compound; symmetry; case; functional; remark; result
Zr5Ru3; P4/mmm; -; PBEsol; -; density of states within about 0.2 eV of the Fermi energy 0.708 states/eV per atom
PtAg5; P-62m; -; HSE06; -; density of states within about 0.2 eV of the Fermi energy 0.276 states/eV per atom
LaNiAs; I41md; lattice parameters set to LaPtAs values; r2SCAN+rVV10; -; density of states within about 0.2 eV of the Fermi energy 0.496 states/eV per atom
SnCo3Ge2; P6/mmm; -; HSEsol; -; density of states within about 0.2 eV of the Fermi energy 0.236 states/eV per atom
SnCd4Se4Te; R3m; lattice parameters set to SnGe4Se4Te values; r²SCAN; -; density of states within about 0.2 eV of the Fermi energy 0.130 states/eV per atom
molybdenum monophosphide; P-6m2; biaxially strained by +1% in the (0001) plane; HSE06; -; "density of states within about 0.2 eV of the Fermi energy 0.306 states/eV per atom; average band velocity magnitude at EF 7.515 10⁵ m/s; strain energy Es 3.974 meV atom⁻¹; direction-averaged in-plane stress σip (positive for tension) 4.339 GPa"
Rh2CdLi3; Cmmm; -; LDA; -; density of states within about 0.2 eV of the Fermi energy 0.437 states/eV per atom
CsCo2P2; I4/mmm; uniaxial [001] strain of +1.6%, laterally clamped; PBEsol; -; "density of states within about 0.2 eV of the Fermi energy 0.433 states/eV per atom; strain energy Es 1.267 meV atom⁻¹; uniaxial stress σ (positive in tension) 1.334 GPa"
InAl3P4; I4/mmm; -; PBEsol; -; "density of states within about 0.2 eV of the Fermi energy 0.455 states/eV per atom; Hill shear modulus 37.47 GPa; E_Hill 100.0 GPa; second-order elastic constant C11 183.1 GPa; second-order elastic constant C12 56.11 GPa; second-order elastic constant C13 61.45 GPa"
CuTa2Sb3; P-4m2; -; r²SCAN; -; density of states within about 0.2 eV of the Fermi energy 0.536 states/eV per atom
trinickel aluminide; Fm-3m; -; SCAN; -; "density of states within about 0.2 eV of the Fermi energy 0.704 states/eV per atom; average band velocity magnitude at EF 3.009 10⁵ m/s"
Zr2TaCN; C2; lattice parameters set to Zr2VCN values; r²SCAN; -; density of states within about 0.2 eV of the Fermi energy 0.313 states/eV per atom
LaZrCo2; P4/mmm; -; HSE12s; -; density of states within about 0.2 eV of the Fermi energy 0.523 states/eV per atom
SnPtS2Te2; P3m1; under biaxial strain of +2% in the (0001) plane, other dimensions fixed; LDA; -; density of states within about 0.2 eV of the Fermi energy 0.304 states/eV per atom
Au2Ag3; R-3m; -; HSE12s; -; density of states within about 0.2 eV of the Fermi energy 0.232 states/eV per atom
Hf3ZrCN3; I4mm; lattice parameters set to Hf3TiCN3 values; LDA; -; density of states within about 0.2 eV of the Fermi energy 0.258 states/eV per atom
CaPt3Cu2; P6/mmm; -; HSE12s+SOC; doubtful; density of states within about 0.2 eV of the Fermi energy 0.274 states/eV per atom
PdAu4Sn; C2/m; biaxially strained by +2.25% in the (010) plane; BEEF-vdW; -; density of states within about 0.2 eV of the Fermi energy 0.365 states/eV per atom
MoVS4; P-6m2; -; rVV10; -; "density of states within about 0.2 eV of the Fermi energy 0.273 states/eV per atom; spin polarization near EF -61.15 %; highest spin moment of any atom 0.783 μ_B"
ScPt3Al2; P4/mmm; -; HSE06; -; density of states within about 0.2 eV of the Fermi energy 0.336 states/eV per atom
LiLaAg2; R-3m; -; HSE06; -; "density of states within about 0.2 eV of the Fermi energy 0.567 states/eV per atom; average band velocity magnitude at EF 4.880 10⁵ m/s; Hill shear modulus 17.12 GPa; E_Hill 45.74 GPa; second-order elastic constant C11 69.22 GPa; second-order elastic constant C12 33.30 GPa"
YRhNi; Imma; -; vdW-DF-cx; -; density of states within about 0.2 eV of the Fermi energy 0.874 states/eV per atom
Pb4GeSn3; Amm2; -2.4% biaxial strain in the (010) plane; r2SCAN+SOC; -; "density of states within about 0.2 eV of the Fermi energy 0.128 states/eV per atom; strain energy Es 9.043 meV atom⁻¹; direction-averaged in-plane stress σip (positive for tension) -1.657 GPa"
PtZnAg2; P4mm; -; r²SCAN; -; "density of states within about 0.2 eV of the Fermi energy 0.248 states/eV per atom; average band velocity magnitude at EF 10.90 10⁵ m/s; intraband plasma frequency ωp (isotropic average) 7.255 eV; intraband plasma frequency ωp (E ∥ ab) 7.130 eV; free-carrier plasma energy in the c direction 7.498 eV; (ρλ)_avg over directions 10.74 10⁻¹⁶ Ω m²"